First-principles data

crystal, symmetry, theory, formation energy [eV per atom]
Sr5Si3F, "I4/mcm, No. 140", r2SCAN, -1.11